DFT results

InN (F-43m), P substituting for In, 1 in 16; rev-vdW-DF2 (remark: doubtful: it includes the strain energy of another functional's geometry); substitutional energy -0.16 eV